DFT results

Ir7Sn in Fm-3m; r2SCAN; density of states within about 0.2 eV of the Fermi energy 0.729 states/eV per atom
AsGaMo in P4/nmm, on the lattice of TaGaAs; HSE12s; density of states within about 0.2 eV of the Fermi energy 0.067 states/eV per atom
AsSi$_2$Ti$_6$ in P-62m; AM05; density of states within about 0.2 eV of the Fermi energy 0.423 states/eV per atom
La$_2$PtSe in R-3m; r²SCAN+SOC; density of states within about 0.2 eV of the Fermi energy 0.517 states/eV per atom; avg. Fermi velocity v$_F$ 2.398 10⁵ m/s